Calculated properties

## Mo1 S1 Se1 [P-6m2, #187], neutral antisite molybdenum on the selenium sublattice (Mo_Se), 24-atom supercell
PBEsol0 results
remark: doubtful: the step to a band edge, which was taken from another method's bands, may not hold here
calculated gap between filled and empty levels: 0.000 eV